Calculated properties

r2SCAN run on Cs2BiF6 [P-3m1], F_{i}^0, 27-atom cell (remark: doubtful: the average over energy may be far from the value at the Fermi level itself, and can even change the other way) finished: density of states N(E) averaged over approximately EF ± 0.4 eV = 0.173 states/eV per atom
PBEsol run on Pt3AgCu2Al2 [Pmmm], neutral Al vacancy, 32-atom cell finished: density of states N(E) averaged over approximately EF ± 0.4 eV = 0.243 states/eV per atom
PBEsol run on MoCo3Si4 [R3] finished: density of states N(E) averaged over approximately EF ± 0.4 eV = 0.753 states/eV per atom
r2SCAN run on Zr4RhCu3 [R-3m], Vac_{Zr}^0 (14-fold site), 32-atom cell finished: density of states N(E) averaged over approximately EF ± 0.4 eV = 0.797 states/eV per atom
r2SCAN run on Nb4MoSi3 [C2/c], Vac_{Mo}^0, 32-atom cell finished: density of states N(E) averaged over approximately EF ± 0.4 eV = 0.574 states/eV per atom
r²SCAN+rVV10+SOC run on Cr3Ge [Pm-3n], As substituting for Ge, 1 in 8 finished: density of states N(E) averaged over approximately EF ± 0.4 eV = 0.723 states/eV per atom
BEEF-vdW run on B20 NiSi [P213] finished: density of states N(E) averaged over approximately EF ± 0.4 eV = 0.349 states/eV per atom
BLYP run on Ti5Ni4P4 [P-1], Pt substituting for Ni, 1 in 8 finished: density of states N(E) averaged over approximately EF ± 0.4 eV = 0.684 states/eV per atom
PBEsol run on Ca2MgPd3Sb4 [P-4m2], Y_{Ca}, 1 in 8 finished: density of states N(E) averaged over approximately EF ± 0.4 eV = 0.339 states/eV per atom
HSE06+D3(BJ) run on 1T-silicon ditelluride, Se_{Si}, 11.1% Se finished: density of states N(E) averaged over approximately EF ± 0.4 eV = 0.287 states/eV per atom
r2SCAN run on YAu4Zn3 [R-3m], Zr_{Y}, 1 in 4 finished: density of states N(E) averaged over approximately EF ± 0.4 eV = 0.357 states/eV per atom
r²SCAN+rVV10 run on Heusler MnCo2Ge finished: density of states N(E) averaged over approximately EF ± 0.4 eV = 0.372 states/eV per atom, degree of spin polarisation around EF = 60.91 %, largest single-site spin moment (m_max) = 3.222 μB [observed: ordered moment = 3.6 μB (L21, for Mn)]